compound, symmetry, system, theory, remark, result
Ni2GeO4, "Fd-3m, cubic", "temperature: 300, grain: 20, mass of: Ge, mass: 28.1", "Boltzmann equation in r2SCAN+U, with Ge's mass set to 28.1", -, "mean relative phonon linewidth at 300 K (BTE, r2SCAN+U, one element's mass changed) 0.90 %; relative coherence contribution to the lattice thermal conductivity at 300 K (BTE, r2SCAN+U, mass of one element modified) 1.00 %; four-phonon scattering fraction for heat-carrying phonons at 300 K (BTE, r2SCAN+U, one element's mass changed) 3.0 %; κ-weighted median phonon MFP at 300 K with mass substitution on one element (Boltzmann transport, r2SCAN with Hubbard U) 189.7 nm"
intermetallic Li3YIn4, "R32, rhombohedral", -, r2SCAN+rVV10, -, net spin moment 0.0 μB per atom
LiCu2Ge, Fm-3m, -, r²SCAN, -, polarization-dependent reflectance difference (633 nm) 0 points; CIELAB a* − b* 66.6
intermetallic SmAuSn, "P63mc, hexagonal", -, r²SCAN, "only rough, in a semimetal", "ω_p,mid/ω_p,max (principal values) 1"
terbium sulfide TbS, "Fm-3m, cubic", -, r²SCAN, -, formation energy per atom -2.3 eV/atom
SiTe, "Cmc21, orthorhombic", -, r2SCAN+D4, -, LTC in the direction of easiest heat flow at 300 K from the phonon Boltzmann equation at the r2SCAN level 14.19 W m-1 K-1
Ba3Sc(CO3)F7, "Cmcm, orthorhombic", -, HSE06+D3, -, net spin moment 0.0 μB per atom
K2La2Ti3O10, I4/mmm, -, r²SCAN, -, modulus of elasticity in shear 60 GPa; E 154 GPa
CrTiO3(OH), Pmc21, -, r2SCAN+U, -, crystallographic density D_x 4.04 g cm⁻³; formation energy ΔE_cp relative to the most competing phases 15 meV/atom
indium fluoride In2F3, "P21/c, monoclinic", -, HSE, -, calculated band gap 2.6 eV
magnesium cadmium zinc sulfide Mg2CdZn2S5, "I-4m2, tetragonal", -, r²SCAN, -, formation energy per atom -1.2 eV/atom
BiCdO2Cl, "P21/m, monoclinic", -, DD-r2SCANH with spin-orbit coupling, -, calculated band gap 4.9 eV
Rb2TeO4, "P21/c, monoclinic", -, r2SCAN+rVV10, -, net spin moment 0.0 μB per atom
La4Al3O10, I4/mmm, -, r²SCAN, -, V/N 12 Å³/atom
calcite-type GaBO3, -, -, strained cells' stresses (r2SCAN), -, P-wave modulus (AMSET input) 371 GPa
indium bismuth arsenide In4BiAs3, "P-43m, cubic", -, r2SCAN+rVV10, -, crystallographic density D_x 6.10 g cm⁻³; formation energy ΔE_cp relative to the most competing phases 37 meV/atom; cohesive energy E_c 3.03 eV/atom; DOS at E_F 0.00 per eV per atom